## an antiparallel bilayer of CdI2-type CaCl2 on InSe with its upper layer shifted 5/12 of the cell's long diagonal from AbbA AcB stacking, sites lettered from the bottom, anions in capitals, strained to a common lattice, AbbA BaC is at 1/3
r2SCAN+rVV10 results
remark: not checked against measurements
ΔE_stack w.r.t. AbbA BaC: 10.46 meV per unit cell
van der Waals gap (distance between facing atomic planes): 3.157 Å
electrostatic potential of the top vacuum region relative to the bottom one: 54.4 mV

## the aqueous conversion of [Ce(H2O)8]³⁺ (square antiprismatic, doublet) to [Ce(H2O)9]³⁺ (tricapped trigonal prismatic, doublet), balanced by liquid water
PBE0-D3(BJ)/SMD//B3LYP-D4 with no outer waters results
remark: not checked against measurements
standard Gibbs energy change at 25 °C: 3.0 kJ/mol

## the reaction RhCl(CO)2* + Zn* → Rh(CO)2* + ZnCl* on Rh(111)
RPBE//rev-vdW-DF2 results
remark: close to its periodic image, so may depend on the cell's size; a lower path, on which other bonds change too, may exist
ETS − EIS, with the reactants adsorbed separately as the initial state: 0.21 eV

## Ca-Ti co-doped wurtzite GaN with 8.33% Ca and 8.33% Ti on the cation sites, (0001) film at +2% biaxial strain, one quasi-random Ga40Ca4Ti4N48 cell
r2SCAN+rVV10 results
mean in-plane Born effective charge of N (plane normal to c): -2.74 e
mean Z*33 of N (3 ∥ c): -2.90 e

## NiAl (Pm-3m), free-standing 1.07 nm thick (111) film, 13 atomic layers, both faces Al-terminated, with 7.1 N atoms/nm² adsorbed in an ordered layer on the top face
PBEsol on rescaled r2SCAN geometries results
N(EF) per atom of the conductor: 0.455 states/(eV atom)

## thermal ALD of Mo on Mo(321) from Mo(CO)6, then H2O, doses: 10 Pa for 2 s then 100 Pa for 10 s, with 5 s purges
a mean-field microkinetic model on rev-vdW-DF2 (worse than guessing on published processes) results
remark: this model missed its lab check; every site acts as a step edge in the model; the model has no sink for the precursor's carbon, so any that stays limits growth; saturation is unsure, as dense layers rebuild the surface; unlimited, CVD-like growth from an endless supply of gas, with solid C favoured
net Mo loading per cycle at T = 100 °C: 0.27 atoms/nm²
net Mo loading per cycle at T = 300 °C: 48000 atoms/nm²
net Mo loading per cycle at T = 400 °C: 14000 atoms/nm²

## non-crystalline In-Zn oxide of metal composition In:Zn = 1:3, Zn atom (with a share of the trapped electrons; neighbours O at 1.95, 1.98 and 2.10 Å; nearest metal Zn at 2.51 Å; 1.63 Å from the defect) at an O vacancy (charge 0; the missing O was bonded to 2 In and 2 Zn; nearest metals Zn at 1.6 Å, In at 2.0 Å, Zn at 2.2 Å, In at 2.6 Å and Zn at 2.7 Å)
LAK on r2SCAN geometries results
remark: such values missed their lab check; a learned potential made the glass; it may ionize in a larger cell
⁶⁷Zn C_Q: 14.9 MHz
electric field gradient asymmetry parameter: 0.55

## tetragonal Al3Ti (No. 139), randomly placed interstitial O atoms, D022 structure, 3.1 per 100 lattice sites
LDA on PBEsol geometries results
density of states at the Fermi level: 0.46 states/(eV atom)

## the gas-phase dissociative ionization e⁻ + BMe(NEt2) → BMe + NEt2⁺ (rearranged) + 2 e⁻
B2GP-PLYP-D3(BJ)//ωB97X-D3(BJ) results
remark: not checked against measurements
0 K thermochemical limit for the reaction: 9.25 eV

## an O vacancy near the interface of amorphous Al2O3 on amorphous InGa3Zn2O8, 1.2 Å into the amorphous Al2O3 from interface 1, total charge +1, reaction: H in the O vacancy → the vacancy + H on a nearby anion
r²SCAN results
remark: one path at one site in one model; not checked against measurements
forward activation energy: 1.34 eV
backward barrier: 1.05 eV
total-energy change from initial to final state: 0.29 eV

## interstitial F in amorphous InGaZnO4 of low density (5.24 g/cm³), at a site where it rests at charge -1 as a fluoride ion, with F bonded to In at 2.20 Å, In at 2.30 Å, In at 2.60 Å, Fermi level at the conduction band minimum, against ½F2
HSE results
remark: a learned potential made the glass; not checked against measurements; one site in one model
E_form, charge state -1: -3.25 eV

## gas-phase dissociative electron attachment e⁻ + Ru(EtCp)Me(CO) → RuMe(CO) + EtCp⁻
PBE0-D3(BJ)//ωB97X-D3(BJ) results
remark: not checked against measurements
0 K thermochemical limit for the reaction: 2.06 eV